Calculated properties

## near-interfacial H_i defect in an a-HfO2/a-InGaZnO4 stack, 0.3 Å into the amorphous HfO2 from interface 1, bonded to 1 O at charge +1, bonded to 1 In + 1 Zn at charge -1
TASK results
remark: one site in one model; one charge is only metastable; its depth differs with its charge; the same calculation in HSE06 missed its lab check
transition level above valence band of amorphous InGaZnO4 (+1/-1): 2.92 eV

## O vacancy with an extra NH near the interface between amorphous InGaZnO4 and its amorphous SiO2 overlayer (structural model 2), 1.3 Å into the amorphous InGaZnO4 from interface 2
r2SCAN results
remark: one site in one model; a metastable level in HSE06; the glass itself may hold the carrier; includes a wider rearrangement of the stack; its depth differs with its charge; the same calculation in HSE06 missed its lab check
transition level above valence band of amorphous InGaZnO4 (+2/+1): 0.65 eV

## O vacancy with 2 neighboring O replaced by 2 N, near the a-Al2O3/a-InGaZnO4 interface, 2.4 Å into the amorphous InGaZnO4 from interface 1
TASK results
remark: one site in one model; a metastable level in HSE06; the glass itself may hold the carrier; a nearby site is lower; a lower state of another sort isn't counted; the defect moves or rebonds away from this site; includes a wider rearrangement of the stack; the same calculation in HSE06 missed its lab check
transition level above valence band of amorphous InGaZnO4 (+2/+1): 2.05 eV
transition level above valence band of amorphous InGaZnO4 (+1/0): 0.07 eV